crystal, space group, system, functional, remark, result
InGaZnO4, P2/m, "vacancy–nitrogen complex (V_Zn–N_O), row-ordered Ga/Zn, q = -2, S = 1/2, O site coordinated by 2 Ga and 2 Zn (mean distance 2.03 Å), approximately Cs symmetry", HSE06, -, total gallium spin population -0.01 electrons; total indium spin population 0.00 electrons; total nitrogen spin population 0.91 electrons; total oxygen spin population 0.10 electrons; total zinc spin population 0.00 electrons
gas-phase reaction SiHMe(OEt)2 + H2O → SiH(OH)(OEt)2 + CH4, -, -, transition-state theory on ωB97M-V//PBE0-D3(BJ), not checked against measurements; the barrier from the reactants' complex may be much higher, log10 of the rate per molecule in s⁻¹ at a co-reactant partial pressure of 100 Pa and 200 °C -17.2; log10 of the rate per molecule in s⁻¹ at a co-reactant partial pressure of 100 Pa and 300 °C -13.9; log10 of the rate per molecule in s⁻¹ at a co-reactant partial pressure of 100 Pa and 400 °C -11.7